Al₄SeS₃ (Cm, no. 8) by MACE-MPA-0+D3(BJ) (machine-learned potential) → volume 22.3 Å³ per atom
Ti₂GeSi₃ (Pmm2, no. 25) by r2SCAN+SOC → energy of formation -0.31 eV per atom
Pt₅W (P6̄2m, no. 189) by r²SCAN → density of states within about 0.2 eV of the Fermi level 1.032 states/eV per atom, shear modulus (Hill average) 72.55 GPa, Young's modulus (Hill average) 201.1 GPa, elastic constant C11 432.2 GPa, elastic constant C12 228.3 GPa, elastic constant C13 219.5 GPa
NiMoHf₂ (P4/mmm, no. 123) by HSE → energy of formation -0.22 eV per atom